DFT results

crystal  symmetry  system  method  calculated energy gap [eV]
Sc5IrIn4  P4/mmm  -0.5% biaxial strain in the (001) plane  WC  0.00